First-principles data

Rb4 S12 Sr1 U3 [Im-3m] was studied in DFT-HSE06, where its computed band-gap energy equals 1.33 eV.